Simulation summary

Compound	Space group	Case	Method	Atomic volume [Å^3/atom]
InGaS2	P-6m2, #187	-	r2SCAN+D3(BJ)	23.9
BiNbBr8	C2/m, #12	-	PBE+D3(BJ)	32.2
Cu2InAlO4	P-6m2	at 4 GPa	MACE-MPA-0 (machine-learned potential)	11.9
W2MoS6	Cm, #8	+2.4% biaxial strain in the (001) plane	GFN1-xTB (tight binding)	17.7